First-principles data

1. aqueous species Ce(SO4)(OH)(H2O)7⁺, tricapped trigonal prismatic, singlet, ligand bound by 1 sulfuryl O; ligand, in any protonation state: sulfate: ωB97M-V/SMD//B3LYP-D4 with 12 explicit outer waters total intrinsic atomic orbital charge on the outer waters 0.36 e